r²SCAN+U run on Ni2CoFe3O8 (Imm2) finished: volume = 10.3 Å³ per atom